Computed values

Crystal & System & Functional & MLIP-predicted E$_{m}$(Li_i) [eV] \\
\hline
CdCl2-type nickel(II) chloride & ion: Li, by: interstitial & the learned potential PET-OMat (on structures that it relaxed and DFT didn't) & 0.24 \\